DFT results

FeRuO₄ (I4₁md) was studied in a study of an altermagnet's splitting in HSE06 (with r²SCAN's k-mesh correction) (remark: from a coarse k-mesh), where its average altermagnetic splitting ⟨ΔE⟩ from HSE06 equals 0.110 eV.